Calculated properties

Task: estimate the optB88-vdW result for the (112̄0) surface of caesium hexafluoroantimonate [No. 148] (7.6 Å slab).
Answer: calculated Eg^dir 4.483 eV

Q: What does DFT-LDA give for the (1 0 0) surface of PtRu₂GaAl₂ [No. 65] (10.6 Å slab) (remark: doubtful: it includes the strain energy of another functional's geometry)?
A: The surface energy σ is 2.47 J m⁻².

Task: estimate the AM05 result for TiMo₃N₄ [No. 187].
Answer: calculated VBM–CBM gap 0.00 eV

When W (bcc, Im-3m) is measured, the mean surface energy is 2.8 J/m².
Task: estimate the spline MEAM (force field) result for the (111) surface of W [Im-3m] (6.4 Å film).
Answer: surface energy σ 3.83 J m⁻²

Task: estimate the GGA-PBE result for NiPt₃Pd₂Au₂ [No. 42].
Answer: largest atomic spin magnetic moment 0.834 Bohr magnetons

Experimentally, Si0.5Ge0.5 (alloy, amorphous) has an optical gap of 1.43 eV (film, hydrogenated a-Si,Ge:H, about 50 at.% Ge, magnetron sputtered, Tauc plot).
Task: estimate the HSE06@PBE result for the (0001) surface of SiGe [P63/mmc] (6.4 Å film, hydrogen-capped).
Answer: calculated VBM–CBM gap 2.11 eV

Q: What does DFT-LDA give for the (0 1 0) surface of Pt₂AuAg [No. 12] (8.4 Å slab)?
A: The DOS within ~0.2 eV of EF is 0.763 states/eV per atom.

Task: estimate the GGA-PBE result for L11 NiCu [No. 166].
Answer: length of lattice vector a 2.517 Å, lattice parameter c 12.43 Å, calculated density 8.931 g/cc, mean nearest-neighbor separation 2.517 Å and minimum interatomic distance 2.517 Å

Task: estimate the r2SCAN+D3(BJ) result for a neutral S vacancy in SnSSe [I41md] (24-atom cell, from the pure elements) (remark: doubtful: it includes the strain energy of another functional's geometry).
Answer: formation energy E_f 1.97 eV

Task: estimate the PBE+D3(BJ) result for Ge_Ga in hexagonal gallium monotelluride [No. 194] (site fraction 1/16).
Answer: DOS within ~0.4 eV of EF 0.096 states/eV per atom

Task: estimate the r2SCAN+D3(BJ)-ATM result for Ge_Sb (site 2 of 2) in InAl₂GaAs₃Sb [No. 1] (with 25% germanium).
Answer: calculated largest energy gap near the Fermi level 0.714 eV and calculated HOMO-LUMO energy gap ΔEHL 0.000 eV

Measurements on Nb (Im-3m) find a mean surface energy of 2.1 J/m² (high temperature, near melting point).
Task: estimate the DFT-LDA result for the (1 1 0) surface of columbium (11.7 Å slab) (remark: doubtful: it includes the strain energy of another functional's geometry).
Answer: surface energy σ 2.41 J m⁻²